Computed values

elementary step CH2CHCH(CH2)O* + O* → CH2CH(O)CHCH* + OH* on Mo(110)
functional: optB88-vdW//rev-vdW-DF2
remark: the same calculation in rev-vdW-DF2 missed its lab check
activation energy relative to the separately adsorbed reactants: 1.33 eV

the reaction Ru(chd)* + O* → Ru(cyclo[CH2CHCHCHCHCH])* + OH* on Ru(10-15), chd: 1,3-cyclohexadiene
functional: optB88-vdW//rev-vdW-DF2
remark: the same calculation in rev-vdW-DF2 missed its lab check; the barrier may be far too high, as the path may not begin at the reactant's lowest pose
activation energy relative to the separately adsorbed reactants: 1.39 eV

conversion of surface-bound cyclo[CH(O)CHCH2CH2CHCH] to cyclo[CH(O)CHCH2CHCHCH] by O adatoms, with OH* as co-product, on Ir(211)
functional: RPBE//rev-vdW-DF2
activation energy relative to the separately adsorbed reactants: 1.71 eV

elementary step RhF6* + B* → RhF5* + BF* on Rh(111)
functional: RPBE//rev-vdW-DF2
activation energy relative to the separately adsorbed reactants: 0.68 eV